First-principles data

## Ba$_{3}$F$_{10}$Nb [Cmcm, No. 63]
r2SCAN results
formation energy from the elements: -3.94 eV/atom

## rutile-type chromium(IV) oxide
r2SCAN+U results
formation energy from the elements: -2.08 eV/atom
experiment: formation enthalpy = -139.4 kcal/mol (298 K)

## BiMgO$_{5}$V [P2$_{1}$/c, No. 14]
r2SCAN results
formation energy from the elements: -2.36 eV/atom

## Ba$_{4}$Ir$_{3}$LaO$_{12}$ [C2/m, No. 12]
r2SCAN results
formation energy from the elements: -2.19 eV/atom

## B$_{2}$CY [Pbam, No. 55]
r2SCAN results
formation energy from the elements: -0.61 eV/atom

## corundum-type thulium sesquisulfide
r2SCAN results
formation energy from the elements: -2.39 eV/atom

## Ag$_{2}$F$_{7}$MgSc [Imm2, No. 44]
r2SCAN results
formation energy from the elements: -3.02 eV/atom

## HgZn3O4 [Pmn21]
r2SCAN results
formation energy from the elements: -1.27 eV/atom

## tetragonal spinel cobalt manganite
r2SCAN+U results
formation energy from the elements: -1.84 eV/atom

## BeMgTe$_{2}$ [Pmn2$_{1}$, No. 31]
r2SCAN+rVV10 results
formation energy from the elements: -0.70 eV/atom

## Ba$_{3}$O$_{26}$Si$_{4}$Ta$_{6}$ [P$\bar{6}$2m, No. 189]
r2SCAN results
formation energy from the elements: -3.23 eV/atom

## MnNbO$_{6}$Sr$_{2}$ [C2/m, No. 12]
r2SCAN+U results
formation energy from the elements: -3.02 eV/atom